Computed values

[DFT (LDA)] VTaLi2O6 (space group C2/m, No. 12): theoretical minimum vertical band gap = 1.630 eV